Computed values

When Cs2AgF4 in Cmce is calculated with DFT (PBE), the Ag spin moment is 0.52 μ_B.